First-principles data

## p(2×2)-O/Ir(111) (0.25 ML, fcc hollow), C atom (bonded to 3 H and Si; one of 3 alike) of intact adsorbed SiHMe3, coverage 0.98 per nm²
PBEsol ΔSCF on r2SCAN+rVV10 geometries results
remark: its lab check passed, but had no case like this; at best metastable, as a reacted form is lower
C 1s XPS peak position on a Fermi-referenced binding-energy scale calibrated with one measured line: 283.82 eV

## antipolar Pbca phase of Hf0.5Zr0.5O2 with La substituted on 6.25% of the cation sites and 1.56% of the O sites vacant for charge compensation, clamped to the polar phase's (001) plane at -1% biaxial strain, in its own lowest orientation, one quasi-random Hf15Zr15La2O63 cell
DFT-LDA results
remark: not checked against measurements
pseudocubic lattice parameter, shortest axis: 4.972 Å
intermediate-length cell edge in the pseudocubic setting: 5.086 Å
longest cell edge in the pseudocubic setting: 5.173 Å

## reaction MoCp(CO)* → Mo(CO)* + (Cp)* on Mo(111)
harmonic transition-state theory on optB88-vdW//rev-vdW-DF2 results
remark: the same calculation in rev-vdW-DF2 missed its lab check on barriers
log10 of the rate constant of the forward reaction in s⁻¹ at 200 °C: 5.4
log10 of the rate constant of the forward reaction in s⁻¹ at 300 °C: 6.7
log10 of the rate constant of the forward reaction in s⁻¹ at 400 °C: 7.6
log10 of the reverse rate constant in s⁻¹ at 300 °C, per site at unit coverages: 8.0

## (OH + H)/Si0.5Ge0.5(100) (Si–OH and Ge–H on each dimer, alternate sides of the row), surface Si atom (bonded to 3 Ge, and to O of the adsorbate; 2.8 Å below the adsorbate-free surface's top heavy atom) beside reacted H2O2 (split into O (on Si), OH (on Si) and H2O (with OH from the slab, with no bond to the surface)), coverage 0.82 per nm²
r2SCAN ΔSCF on r2SCAN+rVV10 geometries results
remark: one random arrangement of the alloy; other products may be lower
Si 2p3/2 binding energy (referenced to the vacuum level of the adsorbate-free surface, calibrated to one measured line): 104.55 eV
binding energy offset of the silicon 2p3/2 photoemission peak from the substrate's own peak: 0.92 eV
Si 2p3/2 initial-state shift vs. the substrate line: 0.62 eV
core-hole screening contribution to the Si 2p3/2 BE shift relative to the substrate signal: 0.30 eV